Simulation summary

[DFT (r2SCAN)] B diffusion along the Σ5(310)[001] STGB in fcc Rh (remark: this method missed its lab check): migration barrier of the interstitial B (along [001]) = 1.12 eV, migration barrier of the interstitial B (along [1-30]) = 0.96 eV
[DFT (r2SCAN)] B diffusion along the W(110)/N-terminated TiN(111) coincidence interface, lattices matched 14:13 by surface cells, in-plane rotation 0.8°, TiN lattice strained to fit by 0.8% and -2.2% (remark: this method missed its lab check; an idealized interface): migration barrier of the interstitial B (along [-111]) = 2.90 eV, migration barrier of the interstitial B (along [1-12]) = 2.90 eV